compound & symmetry & system & method & remark & result \\
\hline
H2O(ads) → OH(ads) + H(ads) on acetylacetonate-covered Ir(211) (1.6 ligands/nm²) & - & 1.82 nm² cell, acac: acetylacetonate & rev-vdW-DF2 & this method missed its lab check on clean surfaces' barriers; the layer has a lower arrangement that the search missed; counts from the reactant's rearranged layer; the top may be too high, as its layer is in a higher form than the reactant's; the search may have missed a lower arrangement of the layer & reverse activation barrier from the separately adsorbed products 1.29 eV \\
GeTe & R3m & polar rhombohedral structure, in compression along [2-1-10], other stresses relaxed & r2SCAN & - & true compressive stress (at 12% compressive strain) 7.43 GPa \\
hydrogen interstitial (H_i) in a-In-Ga-Zn-O with In:Ga:Zn = 3:2:1 & - & 174-atom supercell, sample 3 & r²SCAN + transition-state theory & a learned potential made the glass; the activation energy is too high, to judge by measurements & log10 of the defect's diffusivity in cm²/s (charge +1, at 100 °C) -18.2 \\
α-quartz SiO2 & P3221 & Al on Si's site next to Zr on Si's site, in its lowest form at each charge & HSE06 & the pair may not be bound; not checked against measurements & lowest principal value of the elastic dipole (positive if it expands the crystal) (charge -1, Fermi level at the valence band top) 2.1 eV; middle principal value of the elastic dipole (positive if it expands the crystal) (charge -1, Fermi level at the valence band top) 5.3 eV; highest principal value of the elastic dipole (positive if it expands the crystal) (charge -1, Fermi level at the valence band top) 11.2 eV \\
Ta & P42/mnm & interstitial H, under 1 bar of H2, if no compound forms & PBEsol on rescaled r²SCAN geometries & beyond the dilute limit, so only a formal value & log10 of the solubility in H atoms per host atom (100 °C) 5.2; log10 of the solubility in H atoms per host atom (400 °C) 1.1; log10 of the solubility in H atoms per host atom (800 °C) -0.7 \\
alpha-Al2O3 & R-3c & F on O's site next to Zr on Al's site, charge +1, spin 1/2, about C1 symmetry, nucleus: Zr with 5 O at 1.99 to 2.16 Å and 1 F at 2.12 Å, part of the defect and with the most spin & r²SCAN on HSE06 geometries & not checked against measurements & quadrupole coupling eQVzz/h of ⁹¹Zr -42.4 MHz \\
the reaction H2* + Cl* → HCl* + H* on Mo(321) precovered with 7.2 Cl per nm² & - & 1.11 nm² cell & r²SCAN+rVV10//rev-vdW-DF2 & not checked against measurements & reaction energy (each species adsorbed separately) 1.18 eV \\
tetragonal SrTiO3 & I4/mcm & Zn on Ti's site, net spin 0 μB at charge 0 and 1 μB at charge -1 & HISS & one charge is never the lowest (negative U); depends on the cell's size; may include a distortion of the host itself; this method missed its lab check & transition level above valence band (0/-1) 1.71 eV; transition level below conduction band (0/-1) 2.34 eV \\